{"formula": "AlNbTi", "sg": "P63/mmc", "xc": "MACE-MPA-0 (machine-learned potential)", "formation enthalpy [eV per atom]": -0.32}